First-principles data

BeSb2 (C2221) by r2SCAN → net spin moment 0.00 μB/atom